Computed values

formula  space group  functional  remark  energy of mixing from YAlO3 and GaAlO3 in the R-3c structure [meV/atom]
YGaAl2O6  R32  MACE-MPA-0 (machine-learned potential)  doubtful: the cell and its end members may not have kept one structure  73.44